crystal, system, theory, remark, anisotropic component (A∥ − A_iso)/2 of the ⁹¹Zr hyperfine tensor [MHz]
monoclinic zirconia, "point defect Si_Zr, charge +1, spin 1/2, about C1 symmetry, nucleus: Zr with 7 O at 2.03 to 2.29 Å, 2.12 Å from the atom with the most spin", DD-PBE0 on HSE06 geometries, the isotropic part lacks core polarization, 0.60